Calculated properties

rev-vdW-DF2 predicts that gaseous Nb2Cl6O2 in the saturated vapor over solid NbOCl3 (one-dimensional polymer, space group P-421m, primitive-cell Z = 4) (remark: this method missed its lab check on differences between like compounds; melting and decomposition are ignored; the crystal's vibrations may need more k-points; this functional's sublimation energies depend on the pseudopotentials) has a vapour-phase mole fraction at the temperature where the vapour pressure reaches 1 Torr of 1.8e-05.
r2SCAN+rVV10//rev-vdW-DF2 gives gaseous AlC3Cl2H9OSi in the saturated vapor over solid Al2(OSiMe3)2Cl4 (P21/c molecular crystal with 2 formula units in the primitive unit cell) (remark: the same calculation in rev-vdW-DF2 missed its lab check on differences between like compounds; melting and decomposition are ignored) a vapour-phase mole fraction at the temperature where the vapour pressure reaches 1 Torr of 6.6e-15.
rev-vdW-DF2 gives gaseous TaCl5 in the saturated vapor over solid Ta2Cl10 (C2/m molecular crystal with 3 formula units in the primitive unit cell) (remark: this method missed its lab check on differences between like compounds; melting and decomposition are ignored; this functional's sublimation energies depend on the pseudopotentials) a vapour-phase mole fraction at the temperature where the vapour pressure reaches 1 Torr of 1.
r2SCAN+rVV10//rev-vdW-DF2 predicts that gaseous Zr2(C6H15NSi)2(NMe2)4 in the saturated vapor over solid Zr2(C6H15NSi)2(NMe2)4 (C6H15NSi has SMILES CC(C)(C)[Si](C)(C)[N-2]) (P21/c molecular crystal with 2 formula units in the primitive unit cell) (remark: the same calculation in rev-vdW-DF2 missed its lab check on differences between like compounds; melting and decomposition are ignored; a very soft mode may overstate the entropy and pressure) has a vapour-phase mole fraction at the temperature where the vapour pressure reaches 1 Torr of 1.
rev-vdW-DF2 predicts that gaseous TaBr5 in the saturated vapor over solid Ta2Br10 (C2/m molecular crystal with 3 formula units in the primitive unit cell) (remark: this method missed its lab check on differences between like compounds; melting and decomposition are ignored; this functional's sublimation energies depend on the pseudopotentials) has a vapour-phase mole fraction at the temperature where the vapour pressure reaches 1 Torr of 1.
rev-vdW-DF2 predicts that gaseous Cu3(C5HF6N2)3 in the saturated vapor over solid Cu3(C5HF6N2)3 (C5HF6N2 has SMILES FC(F)(F)c1cc(C(F)(F)F)[n-]n1) (P-1 molecular crystal with 2 formula units in the primitive unit cell) (remark: this method missed its lab check on differences between like compounds; melting and decomposition are ignored; this method overstates metal-organics' vapor pressures, on average over tenfold; a very soft mode may overstate the entropy and pressure; this functional's sublimation energies depend on the pseudopotentials) has a vapour-phase mole fraction at the temperature where the vapour pressure reaches 1 Torr of 1.
r2SCAN-D4//rev-vdW-DF2 gives gaseous NbCl5 in the saturated vapor over solid Nb2Cl10 (molecular crystal, space group P21/c, 2 formula units per primitive cell) (remark: the same calculation in rev-vdW-DF2 missed its lab check on differences between like compounds; melting and decomposition are ignored) a vapour-phase mole fraction at the temperature where the vapour pressure reaches 1 Torr of 1.
PBE0-D4//rev-vdW-DF2 gives gaseous Mn2(CO)10 in the saturated vapor over solid Mn2(CO)10 (C2/c molecular crystal with 2 formula units in the primitive unit cell) (remark: the same calculation in rev-vdW-DF2 missed its lab check on differences between like compounds; melting and decomposition are ignored; this method overstates metal-organics' vapor pressures, on average over tenfold) a vapour-phase mole fraction at the temperature where the vapour pressure reaches 1 Torr of 1.
rev-vdW-DF2 gives gaseous Zn2Cl4 in the saturated vapor over solid ZnCl2 (layered P42/nmc structure, 2 f.u. per primitive cell) (remark: this method missed its lab check on differences between like compounds; melting and decomposition are ignored; this functional's sublimation energies depend on the pseudopotentials) a vapour-phase mole fraction at the temperature where the vapour pressure reaches 1 Torr of 0.0024.
r2SCAN-D4//rev-vdW-DF2 predicts that gaseous SnF2 in the saturated vapor over solid Sn2F4 (molecules joined by long bonds, space group C2/c, 4 formula units per primitive cell) (remark: the same calculation in rev-vdW-DF2 missed its lab check on differences between like compounds; melting and decomposition are ignored) has a vapour-phase mole fraction at the temperature where the vapour pressure reaches 1 Torr of 0.25.
r2SCAN+rVV10//rev-vdW-DF2 gives gaseous AlBr3 in the saturated vapor over solid Al2Br6 (molecular crystal, space group P21/c, 2 formula units per primitive cell) (remark: the same calculation in rev-vdW-DF2 missed its lab check on differences between like compounds; melting and decomposition are ignored; a very soft mode may overstate the entropy and pressure) a vapour-phase mole fraction at the temperature where the vapour pressure reaches 1 Torr of 0.00012.
r2SCAN+rVV10//rev-vdW-DF2 predicts that gaseous Os2(C5HF6N2)2(CO)6 in the saturated vapor over solid Os2(C5HF6N2)2(CO)6 (C5HF6N2 has SMILES FC(F)(F)c1cc(C(F)(F)F)[n-]n1) (P-421m molecular crystal with 2 formula units in the primitive unit cell) (remark: the same calculation in rev-vdW-DF2 missed its lab check on differences between like compounds; melting and decomposition are ignored) has a vapour-phase mole fraction at the temperature where the vapour pressure reaches 1 Torr of 1.
rev-vdW-DF2 predicts that gaseous ZrC10H30N6Si in the saturated vapor over solid Zr2(C6H18N4Si)2(NMe2)4 (C6H18N4Si has SMILES CN(C)[Si]([N-2])(N(C)C)N(C)C) (C2/c molecular crystal with 2 formula units in the primitive unit cell) (remark: this method missed its lab check on differences between like compounds; melting and decomposition are ignored; this method overstates metal-organics' vapor pressures, on average over tenfold; this functional's sublimation energies depend on the pseudopotentials) has a vapour-phase mole fraction at the temperature where the vapour pressure reaches 1 Torr of 1.5e-12.
rev-vdW-DF2 predicts that gaseous Al2(OtBu)6 in the saturated vapor over solid Al2(OtBu)6 (molecular crystal, space group P-1, 1 formula unit per primitive cell, hypothetical packing copied from the In analogue, an ordered model of a disordered crystal) (remark: this method missed its lab check on differences between like compounds; melting and decomposition are ignored; this method overstates metal-organics' vapor pressures, on average over tenfold; this functional's sublimation energies depend on the pseudopotentials) has a vapour-phase mole fraction at the temperature where the vapour pressure reaches 1 Torr of 1.
PBE0-D4//rev-vdW-DF2 gives gaseous Ga2(dmae)2(Me)4 in the saturated vapor over solid Ga2(dmae)2(Me)4 (molecular crystal, space group Pna21, hypothetical packing copied from the In analogue) (remark: the same calculation in rev-vdW-DF2 missed its lab check on differences between like compounds; melting and decomposition are ignored; this method overstates metal-organics' vapor pressures, on average over tenfold) a vapour-phase mole fraction at the temperature where the vapour pressure reaches 1 Torr of 0.97.
PBE0-D4//rev-vdW-DF2 predicts that gaseous Al2Cl6 in the saturated vapor over solid AlCl3 (layered C2/m structure, 2 f.u. per primitive cell) (remark: the same calculation in rev-vdW-DF2 missed its lab check on differences between like compounds; melting and decomposition are ignored) has a vapour-phase mole fraction at the temperature where the vapour pressure reaches 1 Torr of 1.